First-principles data

formula & symmetry & system & method & remark & result & experimental value \\
\hline
Zr2CdN & Cmcm & - & PBEsol & - & compression modulus 137 GPa & - \\
trigonal Yb$_{2}$O$_{2}$S & P-3m1, no. 164 & - & r²SCAN & - & average volume per atom 15.3 Å³ per atom & - \\
tetragonal Ir$_{4}$VGe$_{3}$ & I4/mmm, no. 139 & - & PET-OMat-S (machine-learned potential) & without LO-TO splitting & highest-frequency Γ mode without LO–TO splitting 273 cm⁻¹ & - \\
orthorhombic Ga$_{3}$Fe$_{3}$Mn$_{2}$ & Pmmm, no. 47 & - & OFR2 & doubtful: it includes the strain energy of another functional's geometry & E$_{form}$ -0.13 eV per atom & - \\
BaCaTi2O6 & P4/mmm, No. 123 & - & MS2 & - & computed electronic band gap 2.20 eV & - \\
TiSHBr & R3m & - & rVV10 & - & E$_{form}$ -1.07 eV per atom & - \\
tetragonal NiMn$_{7}$ & I4/mmm, no. 139 & - & MACE-MPA-0 (machine-learned potential) & not the ground state & polycrystalline shear modulus in the Voigt-Reuss-Hill approximation 73.63 GPa; VRH Young's modulus 184.6 GPa; elastic constant C$_{11}$ 173.4 GPa; elastic constant C$_{12}$ 113.0 GPa; elastic constant C$_{13}$ 92.55 GPa; elastic constant C$_{33}$ 181.1 GPa & - \\
orthorhombic CH$_{4}$N$_{2}$Te & P2$_{1}$2$_{1}$2, no. 18 & at a pressure of 0.5 GPa & rVV10 & - & average volume per atom 13.2 Å³ per atom & - \\
tetragonal HgK$_{2}$SiTe$_{4}$ & I-42m, no. 121 & - & HSE06 & - & cell parameter a 8.664 Å; unit-cell parameter c 7.273 Å; theoretical density 4.972 g/cm^3; average nearest-neighbour interatomic distance 2.845 Å; shortest K–neighbor distance in the first coordination shell 3.600 Å; maximum distance from K to its first-shell neighbors 3.850 Å & - \\
rhombohedral Ni$_{2}$SSe$_{2}$ & R-3m, no. 166 & - & v2-sregTM & - & N(E) within ~0.2 eV of E$_{F}$ 0.648 states/eV per atom & - \\
tetragonal CrCs$_{2}$ClBr$_{5}$ & I4mm, no. 107 & ISPIN = 1 & r²SCAN & - & N(E) within ~0.4 eV of E$_{F}$ 0.919 states/eV per atom; total energy with respect to the ferromagnetically initialized calculation 1740 meV per Cr atom & - \\
tetragonal Pt$_{2}$YB$_{2}$C & I4/mmm, no. 139 & -1% strain applied along the [001] axis & HSE06 & - & average volume per atom 12.7 Å³ per atom & - \\
monoclinic Zn$_{2}$HgTe$_{3}$ & Cm, no. 8 & atomic ordering with Cm symmetry & r²SCAN & - & average electron effective mass 0.07 m₀ & - \\
trigonal CoCl$_{2}$ & P-3m1, no. 164 & - & r2SCAN+SOC & - & highest spin magnetic moment among all atomic sites 2.623 μB; maximum absolute local orbital moment 0.084 μB & CoCl2 (rhombohedral, R-3m): ordered moment 3.1 μB (for Co, neutron diffraction) \\
orthorhombic Hg$_{2}$Cd$_{3}$Te$_{5}$ & Imm2, no. 44 & - & r²SCAN & - & speed of sound (shear waves, polycrystal) 1.472 km s⁻¹; Debye temperature derived from elastic moduli 149.9 K & - \\
tetragonal CoFeTa$_{2}$Zr$_{2}$ & P42$_{1}$2, no. 90 & - & PET-OMat-S (machine-learned potential) & - & average volume per atom 16.9 Å³ per atom & - \\